Calculated properties

Formula; Space group; Theory; Result
YMg2Zn; Cmcm; DFT (r2SCAN); "yttrium 4d occupation number per atom 2.6; Y 4d-band center vs. EF (occupied states) -1.42 eV; zinc 3d occupation number per atom 10; Zn 3d-band center vs. EF (occupied states) -7.38 eV"
ordered Hf0.5Zr0.5PdAuIn; P-4m2; DFT (r2SCAN); "gold 5d occupation number per atom 9.5; Au 5d-band center vs. EF (occupied states) -5.47 eV; indium 5s occupation number per atom 1.2; In 5s-band center vs. EF (occupied states) -6.58 eV; indium 5p occupation number per atom 2.5; In 5p-band center vs. EF (occupied states) -3.39 eV"
Ni3Au5; Cmmm; DFT (r2SCAN); "nickel 3d occupation number per atom 8.9; Ni 3d-band center vs. EF (occupied states) -1.29 eV; gold 5d occupation number per atom 9.7; Au 5d-band center vs. EF (occupied states) -4.64 eV"
Tl2BaNp3O12; C2/m; r2SCAN+U; "neptunium 6d occupation number per atom 1.7; occupied Np 6d band centre relative to the VBM -3.59 eV; neptunium 5f occupation number per atom 3.5; occupied Np 5f band centre relative to the VBM -2.15 eV; oxygen 2p occupation number per atom 4.5; occupied O 2p band centre relative to the VBM -2.46 eV"
LaYCuSi3; Fmmm; DFT (r2SCAN); "lanthanum 5d occupation number per atom 2.4; La 5d-band center vs. EF (occupied states) -2.43 eV; lanthanum 4f occupation number per atom 0.1; La 4f-band center vs. EF (occupied states) -2.29 eV; yttrium 4d occupation number per atom 2.1; Y 4d-band center vs. EF (occupied states) -2.39 eV"
MgZr2; Cmcm; DFT (r2SCAN); "zirconium 4d occupation number per atom 3.3; Zr 4d-band center vs. EF (occupied states) -1.34 eV"
LaYRhCu; Amm2; DFT (r2SCAN); "rhodium 4d occupation number per atom 8.4; Rh 4d-band center vs. EF (occupied states) -2.34 eV; copper 3d occupation number per atom 9.7; Cu 3d-band center vs. EF (occupied states) -3.32 eV"
SrAu2F8; I422; DFT (r2SCAN); "gold 5d occupation number per atom 8.6; occupied Au 5d band centre relative to the VBM -2.69 eV; fluorine 2p occupation number per atom 5.6; occupied F 2p band centre relative to the VBM -2.80 eV"
Ni2CuGa2; P4/mbm; DFT (r2SCAN); "nickel 3d occupation number per atom 8.9; Ni 3d-band center vs. EF (occupied states) -2.13 eV; copper 3d occupation number per atom 9.8; Cu 3d-band center vs. EF (occupied states) -2.85 eV; gallium 4s occupation number per atom 1.2; Ga 4s-band center vs. EF (occupied states) -7.45 eV"
MnPtTeO6; P-31c; r2SCAN+U; "manganese 3d occupation number per atom 5.1; occupied Mn 3d band centre relative to the VBM -2.12 eV; platinum 5d occupation number per atom 7.6; occupied Pt 5d band centre relative to the VBM -3.77 eV; tellurium 5s occupation number per atom 0.8; occupied Te 5s band centre relative to the VBM -10.21 eV"
MnRu3Ir12; P4/mmm; DFT (r2SCAN); "manganese 3d occupation number per atom 5.6; Mn 3d-band center vs. EF (occupied states) -3.05 eV; ruthenium 4d occupation number per atom 7.2; Ru 4d-band center vs. EF (occupied states) -3.39 eV; iridium 5d occupation number per atom 7.8; Ir 5d-band center vs. EF (occupied states) -3.88 eV"
K2BaYF8; I-4m2; DFT (r2SCAN); "potassium 3p occupation number per atom 6.0; K 3p-band center vs. EF (occupied states) -9.11 eV; barium 5p occupation number per atom 5.9; Ba 5p-band center vs. EF (occupied states) -8.28 eV; yttrium 4d occupation number per atom 0.9; Y 4d-band center vs. EF (occupied states) -1.88 eV"
(H3O)VF6; P-1; r2SCAN+rVV10; "vanadium 3d occupation number per atom 2.6; occupied V 3d band centre relative to the VBM -3.31 eV; oxygen 2p occupation number per atom 4.9; occupied O 2p band centre relative to the VBM -4.24 eV; hydrogen 1s occupation number per atom 0.4; occupied H 1s band centre relative to the VBM -6.58 eV"
Pr2Ta2O7Cl2; C2/m; DFT (r2SCAN); "praseodymium 5d occupation number per atom 1.2; occupied Pr 5d band centre relative to the VBM -2.35 eV; tantalum 5d occupation number per atom 2.3; occupied Ta 5d band centre relative to the VBM -3.61 eV; oxygen 2p occupation number per atom 4.9; occupied O 2p band centre relative to the VBM -2.13 eV"
Mg30NiVO32; P4/mmm; r2SCAN+U; "nickel 3d occupation number per atom 8.2; occupied Ni 3d band centre relative to the VBM -5.05 eV; vanadium 3d occupation number per atom 3.6; occupied V 3d band centre relative to the VBM -1.08 eV; oxygen 2p occupation number per atom 5.5; occupied O 2p band centre relative to the VBM -4.87 eV"
C12H8Cl2FeN4; P21/c; r2SCAN+rVV10; "hydrogen 1s occupation number per atom 0.6; occupied H 1s band centre relative to the VBM -7.40 eV; chlorine 3p occupation number per atom 5.6; occupied Cl 3p band centre relative to the VBM -3.65 eV"
Rb2Li14Sn3O14; Immm; DFT (r2SCAN); "oxygen 2p occupation number per atom 5.3; occupied O 2p band centre relative to the VBM -1.38 eV"
Ga8BiAs7; F-43m; DFT (r2SCAN); "gallium 4s occupation number per atom 1.1; occupied Ga 4s band centre relative to the VBM -7.11 eV; gallium 4p occupation number per atom 1.9; bismuth 6s occupation number per atom 1.5; occupied Bi 6s band centre relative to the VBM -10.92 eV; bismuth 6p occupation number per atom 3.4"
VWIr6; P4/mmm; DFT (r2SCAN); "vanadium 3d occupation number per atom 3.8; V 3d-band center vs. EF (occupied states) -2.89 eV; tungsten 5d occupation number per atom 4.8; W 5d-band center vs. EF (occupied states) -4.29 eV; iridium 5d occupation number per atom 7.9; Ir 5d-band center vs. EF (occupied states) -4.04 eV"
Ca4BiNSe; Cmcm; r2SCAN+rVV10; "bismuth 6s occupation number per atom 1.8; occupied Bi 6s band centre relative to the VBM -10.08 eV; bismuth 6p occupation number per atom 5.0; occupied Bi 6p band centre relative to the VBM -1.43 eV; nitrogen 2p occupation number per atom 4.9; occupied N 2p band centre relative to the VBM -1.61 eV"
CaHfZnSb3; P21/m; r2SCAN+rVV10; "antimony 5p occupation number per atom 4.0; Sb 5p-band center vs. EF (occupied states) -2.37 eV"
MnPd5Ge; P4/mmm; DFT (r2SCAN); "germanium 4p occupation number per atom 2.7; Ge 4p-band center vs. EF (occupied states) -4.04 eV"
C2H10ClFeN6O3S2; P-1; r2SCAN+rVV10; "nitrogen 2p occupation number per atom 3.7; occupied N 2p band centre relative to the VBM -6.29 eV; hydrogen 1s occupation number per atom 0.5; occupied H 1s band centre relative to the VBM -8.35 eV; sulfur 3p occupation number per atom 4.4; occupied S 3p band centre relative to the VBM -2.29 eV"
Tl2WCl8; C2/m; r2SCAN+rVV10; "thallium 6s occupation number per atom 1.9; occupied Tl 6s band centre relative to the VBM -3.44 eV; thallium 6p occupation number per atom 0.8; tungsten 5d occupation number per atom 4.2; chlorine 3p occupation number per atom 5.3; occupied Cl 3p band centre relative to the VBM -3.25 eV"